Computed values

Compound  Space group  Case  Functional  Remark  Result  lab value
Ni2InSb  Pmn21  -  PBEsol  -  heat of formation -0.20 eV atom⁻¹  -
TiNb5CrWC4  Pm  -  PET-OMat-S (machine-learned potential)  -  atomic volume 13.4 Å^3/atom  -
InAlAsSb  R3m  (11-20) surface, 7.8-Å-thick slab  PBEsol  -  γ_surf 0.44 J/m2  -
Co  -  (111) film, about 10 Å thick, with Pt for the outermost Co  LDA  -  density of states at the Fermi energy 0.962 states/eV per atom; spin polarization near E_F -63.68 %; maximum site-projected spin moment 1.726 μ_B  -
Pb3Zr2TiO9  Pm  -  LDA  -  theoretical maximum bandgap in the neighbourhood of the Fermi energy 2.457 eV; theoretical E_LUMO − E_HOMO 2.457 eV  -
SrZrPd2Sb2  R3m  neutral Sb interstitial, 24-atom supercell  PBE  -  theoretical E_LUMO − E_HOMO 0.000 eV  -
Cd3Ag3Sn2  Pmm2  -  PET-MAD-S 1.6 (machine-learned potential)  doubtful: it relaxed to a cell whose proportions differ from the given one's by over 8%  atomic volume 21.0 Å^3/atom  -
SrHfSb2Te2  Pmm2  neutral Hf interstitial, biaxially strained by -0.75% in the (100) plane (ordered-cell indices), supercell of 24 atoms  r2SCAN  doubtful: the moment doesn't fit the electron count, so bands are partly filled on this k-mesh  theoretical E_LUMO − E_HOMO 0.000 eV  -
NiAs2  C2/c  (001) surface, 13.1-Å-thick slab  PBE  -  theoretical band gap 0.00 eV  bulk NiAs2 (β, rammelsbergite, marcasite type, Pnnm): band gap = 0.05 eV (ceramic, approximate thermal gap from 400-500 K data, sintered sample, resistivity versus temperature)
Hf4C3N  Pm-3m  -  SevenNet-0 (machine-learned potential)  -  atomic volume 12.3 Å^3/atom  -
wurtzite GaN  P63mc  (10-10) surface, 11.2 Å film  PBE  -  ionization potential (IP) 5.66 eV  GaN (P63mc): ionisation energy = 7.5 eV (p-type; sum of electron affinity and band gap)
tetragonal ZrOS  P4/nmm  (101) surface, 9.3-Å-thick slab  r2SCAN+D3(BJ)-ATM  -  electron affinity (EA) 3.94 eV  -